Calculated properties

With r2SCAN on r2SCAN+rVV10 geometries, we obtain for a Cl atom (bonded to Si; one of 2 alike) of intact adsorbed SiCl4 on hydroxylated monoclinic HfO2(001), with 7.6 bridging OH per nm² (coverage 0.95 per nm²) an atoms-in-molecules (AIM) charge on Cl in the ground state of -0.73 e, a Bader charge on core-ionised Cl, counting the hole's positive charge of 0.02 e, a Bader electrons gained by the adsorbate upon core-hole creation (overestimates the charge transfer) of 0.15 and a spread of the Cl 2p3/2 initial-state shifts across like atoms (highest minus lowest) of 0.20 eV.
Calculations on a Cl atom (bonded to Ta; Cl-Ta 2.31 Å; one of 2 alike) of intact adsorbed TaCl5 on bare monoclinic ZrO2(-111) (coverage 0.75 per nm²) with r2SCAN on r2SCAN+rVV10 geometries yield an atoms-in-molecules (AIM) charge on Cl in the ground state of -0.53 e, a Bader charge on core-ionised Cl, counting the hole's positive charge of 0.09 e, a Bader electrons gained by the adsorbate upon core-hole creation (overestimates the charge transfer) of 0.17 and a spread of the Cl 2p3/2 initial-state shifts across like atoms (highest minus lowest) of 0.18 eV.
Calculations on a Cl atom (bonded to Ta) of intact adsorbed TaCl5 on adsorbate-free Co(0001) (coverage = 1.19/nm2) with r2SCAN on r2SCAN+rVV10 geometries yield an atoms-in-molecules (AIM) charge on Cl in the ground state of -0.56 e.
Calculations on a Cl atom (bonded to Ta, and to Mg of the surface; one of 4 alike) of intact adsorbed TaCl5 on bare (100) face of MgO (coverage = 0.71/nm2) with r2SCAN on r2SCAN+rVV10 geometries (remark: a bond of the surface opens) yield an atoms-in-molecules (AIM) charge on Cl in the ground state of -0.63 e, a Bader charge on core-ionised Cl, counting the hole's positive charge of 0.03 e and a Bader electrons gained by the adsorbate upon core-hole creation (overestimates the charge transfer) of 0.15.
With r2SCAN on r2SCAN+rVV10 geometries, we obtain for a Cl atom (bonded to Ti of the surface) of the adsorbed product of the step TaCl5 → TaCl4* + Cl* on bare (100) face of TiN (coverage = 0.86/nm2) (remark: the product may have lower forms) an atoms-in-molecules (AIM) charge on Cl in the ground state of -0.67 e, a Bader charge on core-ionised Cl, counting the hole's positive charge of -0.01 e and a Bader electrons gained by the adsorbate upon core-hole creation (overestimates the charge transfer) of 0.51.
Calculations on a Cl atom (bonded to Zr, and to Ga of the surface; one of 2 alike) of intact adsorbed ZrCl4 on bare (110) face of GaAs (coverage = 0.74/nm2) with r2SCAN on r2SCAN+rVV10 geometries yield an atoms-in-molecules (AIM) charge on Cl in the ground state of -0.64 e, a Bader charge on core-ionised Cl, counting the hole's positive charge of 0.01 e and a Bader electrons gained by the adsorbate upon core-hole creation (overestimates the charge transfer) of 0.27.
Calculations on a Cl atom (bonded to Zr; one of 4 alike) of intact adsorbed ZrCl4 on (10-10)-oriented AlN whose outermost Al atoms each carry one OH and whose outermost N atoms each carry one H (coverage = 1.08/nm2) with r2SCAN on r2SCAN+rVV10 geometries (remark: the surface is metastable, as it has a lower form) yield an atoms-in-molecules (AIM) charge on Cl in the ground state of -0.61 e, a Bader charge on core-ionised Cl, counting the hole's positive charge of 0.09 e, a Bader electrons gained by the adsorbate upon core-hole creation (overestimates the charge transfer) of 0.13 and a spread of the Cl 2p3/2 initial-state shifts across like atoms (highest minus lowest) of 0.10 eV.
Calculations on a Cl atom (bonded to Mo) of intact adsorbed MoCl5 on distorted form of the adsorbate-free c-TaN(100) surface (coverage = 0.65/nm2) with r2SCAN on r2SCAN+rVV10 geometries (remark: the thin slab distorts; the surface is metastable, as it has a lower form; may be in another magnetic state) yield an atoms-in-molecules (AIM) charge on Cl in the ground state of -0.60 e, a Bader charge on core-ionised Cl, counting the hole's positive charge of 0.02 e and a Bader electrons gained by the adsorbate upon core-hole creation (overestimates the charge transfer) of 0.77.